SevenNet-0 (machine-learned potential) predicts that BaHfO₂ [No. 160] has a min. optical phonon freq. at Γ (imag. as negative) of 49.23 cm^-1.
MACE-MPA-0+D3(BJ) (machine-learned potential) gives BaAl₂HfO₆ [No. 155] a min. optical phonon freq. at Γ (imag. as negative) of -237.3 cm^-1.
DFT (PBEsol) gives fluorite-type cobalt disilicide ((110) plane strained biaxially by -2.25%, remaining dimensions unchanged) a min. optical phonon freq. at Γ (imag. as negative) of 362.1 cm^-1.
SevenNet-0 (machine-learned potential) gives CuGaF₄ [No. 166] a min. optical phonon freq. at Γ (imag. as negative) of -71.18 cm^-1.